Calculated properties

bare cubic TaN(100), distorted, surface Ta atom (bonded to 5 N, and to Cl of the adsorbate; 0.7 Å below the adsorbate-free surface's top heavy atom; one of 2 alike) beside intact adsorbed ZrCl4, coverage 0.65 per nm² by r2SCAN on r2SCAN+rVV10 geometries (remark: the thin slab distorts; the surface is metastable, as it has a lower form) => Bader charge of Ta (ground state) 1.92 e, Bader charge of Ta (with the core hole, counting its charge) 1.43 e
niobium trialuminide (NbAl3) in I4/mmm, tantalum diffusing by the vacancy mechanism, on Al's site, paired with a vacancy of Al by r2SCAN => Bader charge of Ta (at the transition state) -0.11 e, magnetic moment of Ta (at the transition state) 0 μB, relaxation volume (at the transition state) 3.5 Å³, shortest Ta-Al distance (at the transition state) 2.76 Å, shortest Ta-Nb distance (at the transition state) 2.80 Å